Calculated properties

At the PET-MAD-S 1.6 (machine-learned potential) level, cubic SrSi2 shows a G_H of 25.42 GPa, a VRH Young's modulus of 66.91 GPa, an elastic stiffness constant C11 of 77.18 GPa, an elastic stiffness constant C12 of 52.35 GPa, an elastic stiffness constant C44 of 40.91 GPa and a VRH Poisson's ratio of 0.316.
According to MACE-MPA-0+D3(BJ) (machine-learned potential), CdZn5S4TeSe [Cm] has a G_H of 24.50 GPa, a VRH Young's modulus of 65.41 GPa, a maximum zone-centre vibrational frequency of the computational cell of 315.6 cm^-1 and a formation energy referenced to the Cm phases of CdZn5S4Te2 and CdZn5S4Se2 of -0.212 meV per atom.
According to PET-MAD-S 1.6 (machine-learned potential), ordered W0.5Mo0.5GeSi [C2/m] has a G_H of 157.2 GPa and a VRH Young's modulus of 367.3 GPa.
At the MACE-MPA-0 (machine-learned potential) level, MgCd3Zn2O6 [P3m1] shows a G_H of 48.38 GPa, a VRH Young's modulus of 130.3 GPa, a maximum zone-centre vibrational frequency of the computational cell of 493.4 cm^-1, a VRH Poisson's ratio of 0.346, an aggregate compressional wave velocity V_P of 5.451 km s⁻¹ and a transverse acoustic velocity v_T in polycrystalline form of 2.642 km s⁻¹.
At the PET-OMat-S (machine-learned potential) level, ordered MgSn0.5Ge0.5N2 [Pc] shows a G_H of 72.72 GPa, a VRH Young's modulus of 183.4 GPa, a VRH Poisson's ratio of 0.261, an aggregate compressional wave velocity V_P of 6.955 km s⁻¹, a transverse acoustic velocity v_T in polycrystalline form of 3.953 km s⁻¹ and a θ_D^el of 553.6 K.
According to DFT-LDA, ScInO3 [R3c] has a G_H of 73.51 GPa, a VRH Young's modulus of 195.3 GPa, an elastic stiffness constant C11 of 313.9 GPa, an elastic stiffness constant C12 of 168.5 GPa and an elastic stiffness constant C13 of 131.5 GPa.
At the MACE-MPA-0 (machine-learned potential) level, LaYTaNbO8 [P2] shows a G_H of 58.40 GPa, a VRH Young's modulus of 153.4 GPa, a maximum zone-centre vibrational frequency of the computational cell of 756.5 cm^-1, a formation energy referenced to the P2 phases of LaYTa2O8 and LaYNb2O8 of 0.740 meV per atom, a VRH Poisson's ratio of 0.314 and an aggregate compressional wave velocity V_P of 5.754 km s⁻¹.
According to PET-OMat-S (machine-learned potential), ordered ScIn0.5Ga1.5Al3P6 [P1] has a G_H of 31.31 GPa, a VRH Young's modulus of 82.10 GPa, a maximum zone-centre vibrational frequency of the computational cell of 420.5 cm^-1 and a formation energy referenced to the Pm phases of InGaAl2P4 and ScGaAl2P4 of 0.444 meV per atom.
According to DFT (PBE), ordered Si0.25Ge0.75 [P-4m2] has a G_H of 51.69 GPa, a VRH Young's modulus of 123.5 GPa, an enthalpy of mixing ΔH_mix with respect to pure Fd-3m germanium and Fd-3m silicon of 15.99 meV per atom, a VRH Poisson's ratio of 0.194, an aggregate compressional wave velocity V_P of 5.517 km s⁻¹ and a transverse acoustic velocity v_T in polycrystalline form of 3.398 km s⁻¹.
According to MACE-MPA-0 (machine-learned potential), ordered Ba0.5Sr0.5Al2Ga2 [C2/m] has a G_H of 29.35 GPa, a VRH Young's modulus of 73.80 GPa, a maximum zone-centre vibrational frequency of the computational cell of 236.7 cm^-1, a formation energy referenced to the C2/m phases of BaSrGa8 and BaSrAl8 of -41.44 meV per atom, a VRH Poisson's ratio of 0.257 and an aggregate compressional wave velocity V_P of 4.421 km s⁻¹.
According to PET-OMat-S (machine-learned potential), TiNbRu4Al2 [R-3m] has a G_H of 96.78 GPa, a VRH Young's modulus of 252.2 GPa, an elastic stiffness constant C11 of 341.8 GPa, an elastic stiffness constant C12 of 148.4 GPa, an elastic stiffness constant C13 of 148.9 GPa and an elastic stiffness constant C33 of 342.4 GPa.
According to DFT (PBEsol), ordered SrCa2Sn0.5Ge0.5O [Cmmm] (remark: doubtful) has a G_H of 46.10 GPa, a VRH Young's modulus of 108.8 GPa, a VRH Poisson's ratio of 0.180, an aggregate compressional wave velocity V_P of 5.372 km s⁻¹, a transverse acoustic velocity v_T in polycrystalline form of 3.356 km s⁻¹ and a θ_D^el of 388.9 K.
According to MACE-MPA-0 (machine-learned potential), Ni2AlAs [Pmc2_1] has a G_H of 44.37 GPa and a VRH Young's modulus of 118.5 GPa.
According to PET-OMat-S (machine-learned potential), Y4P3N [Pm-3m] has a G_H of 60.83 GPa, a VRH Young's modulus of 149.0 GPa, a maximum zone-centre vibrational frequency of the computational cell of 309.5 cm^-1, a VRH Poisson's ratio of 0.225, an aggregate compressional wave velocity V_P of 6.122 km s⁻¹ and a transverse acoustic velocity v_T in polycrystalline form of 3.648 km s⁻¹.
At the GFN1-xTB (tight binding) level, In4AsP3 [Cm] shows a G_H of 22.74 GPa, a VRH Young's modulus of 60.96 GPa, a maximum zone-centre vibrational frequency of the computational cell of 335.0 cm^-1 and a formation energy referenced to the P63mc phases of InP and InAs of -16.82 meV per atom.
According to PET-OMat-S+D3(BJ) (machine-learned potential), ordered Cd0.25Zn0.75S0.5Se0.5 [P3m1] has a G_H of 24.84 GPa, a VRH Young's modulus of 65.89 GPa, an elastic stiffness constant C11 of 94.38 GPa, an elastic stiffness constant C12 of 48.05 GPa, an elastic stiffness constant C13 of 40.90 GPa and an elastic stiffness constant C33 of 122.9 GPa.
At the SevenNet-0 (machine-learned potential) level, NiBi2 [C2/m] shows a G_H of 9.04 GPa, a VRH Young's modulus of 25.56 GPa, a VRH Poisson's ratio of 0.414, an aggregate compressional wave velocity V_P of 2.364 km s⁻¹, a transverse acoustic velocity v_T in polycrystalline form of 0.905 km s⁻¹ and a θ_D^el of 106.1 K.
At the PET-MAD-S 1.6 (machine-learned potential) level, Mg3Cd3Zn6Se8S4 [Cm] shows a G_H of 21.66 GPa, a VRH Young's modulus of 57.65 GPa, a maximum zone-centre vibrational frequency of the computational cell of 354.5 cm^-1, a formation energy referenced to the P3m1 phases of MgCdZn2S4 and MgCdZn2Se4 of 2.776 meV per atom, a VRH Poisson's ratio of 0.331 and an aggregate compressional wave velocity V_P of 4.353 km s⁻¹.
At the DFT (PBE) level, CaSn3Se2S2 [P4/mmm] shows a G_H of 28.99 GPa and a VRH Young's modulus of 73.41 GPa.
According to DFT (PBE), Cs2CdF4 [I4/mmm] has a G_H of 13.36 GPa, a VRH Young's modulus of 35.12 GPa, an elastic stiffness constant C11 of 58.63 GPa, an elastic stiffness constant C12 of 17.27 GPa, an elastic stiffness constant C13 of 19.98 GPa and an elastic stiffness constant C33 of 52.09 GPa.
At the DFT (PBE) level, ordered In0.25Ga0.75Sb [P-43m] shows a G_H of 24.15 GPa, a VRH Young's modulus of 60.85 GPa, a maximum zone-centre vibrational frequency of the computational cell of 196.4 cm^-1, a formation energy referenced to the F-43m phases of InSb and GaSb of 13.02 meV per atom, a VRH Poisson's ratio of 0.260 and a Vickers hardness predicted by an empirical model of 3.646 GPa.
At the SevenNet-0 (machine-learned potential) level, Ag2CuSn [P2_1/m] shows a G_H of 10.78 GPa and a VRH Young's modulus of 30.94 GPa.
According to MACE-MPA-0 (machine-learned potential), Li2CdSiO4 [Pmn2_1] has a G_H of 40.03 GPa, a VRH Young's modulus of 102.8 GPa and a maximum zone-centre vibrational frequency of the computational cell of 860.9 cm^-1.
At the PET-OMAD-S (machine-learned potential) level, ordered Si1.5Ge0.5C [C222_1] shows a G_H of 112.6 GPa, a VRH Young's modulus of 269.6 GPa, a VRH Poisson's ratio of 0.197, a Vickers hardness predicted by an empirical model of 17.00 GPa, an aggregate compressional wave velocity V_P of 8.880 km s⁻¹ and a transverse acoustic velocity v_T in polycrystalline form of 5.455 km s⁻¹.